Crystal  Symmetry  Method  Bulk modulus [GPa]
GaTaC2  R3m  DFT-PBE  160